{"formula": "bixbyite In2O3", "sg": "Ia-3", "case": "Ge on In's site next to Mg on In's site, charge +1, spin 1/2, on the In site with 6 O at a mean 2.18 Å and the In site with 6 O at a mean 2.19 Å, about C1 symmetry, nucleus: In with 6 O at 2.16 to 2.32 Å, 2.32 Å from the atom with the most spin", "xc": "r2SCAN on HSE06 geometries", "remark": "a lower, rearranged state exists; the isotropic part lacks core polarization", "isotropic ¹¹⁵In hyperfine coupling a [MHz]": -57.2, "axial ¹¹⁵In hyperfine coupling b (A∥ = a + 2b) [MHz]": -2.06}